HgVF6 in R-3 / MACE-MPA-0 (machine-learned potential) (remark: without LO-TO splitting) / top zone-centre optical mode: 654 cm⁻¹
YTiZrIr2 in I-4m2 / GGA-PBEsol (remark: without LO-TO splitting) / top zone-centre optical mode: 276 cm⁻¹
Ni3Ag2Cu2 in C2/m / MACE-MPA-0 (machine-learned potential) (remark: without LO-TO splitting) / top zone-centre optical mode: 237 cm⁻¹
Co4IrPtNi2Al8 in Fmm2 / MACE-MPA-0 (machine-learned potential) (remark: without LO-TO splitting) / top zone-centre optical mode: 371 cm⁻¹
Pb2CdBeS4 in P3m1 / GGA-PBEsol (remark: without LO-TO splitting) / top zone-centre optical mode: 517 cm⁻¹
RbAlHf2O6 in P4/mmm / MACE-MPA-0 (machine-learned potential) (remark: without LO-TO splitting) / top zone-centre optical mode: 754 cm⁻¹
Cu3SbTe4 in C2/m / PET-MAD-S 1.6 (machine-learned potential) (remark: without LO-TO splitting) / top zone-centre optical mode: 214 cm⁻¹
CaLaInSn in Amm2 / HSE (remark: without LO-TO splitting) / top zone-centre optical mode: 161 cm⁻¹
ZrNbAg12Sb2 in I4/mmm / GGA-PBEsol (remark: without LO-TO splitting) / top zone-centre optical mode: 177 cm⁻¹
AlPSiS in P3m1 / PET-OMAD-S+D3(BJ) (machine-learned potential) (remark: without LO-TO splitting) / top zone-centre optical mode: 518 cm⁻¹
FeAg3 in Pm-3m / WC (remark: not the ground state; without LO-TO splitting) / top zone-centre optical mode: 206 cm⁻¹
Sn3Ge7C6 in R3m / MACE-MPA-0 (machine-learned potential) (remark: without LO-TO splitting) / top zone-centre optical mode: 758 cm⁻¹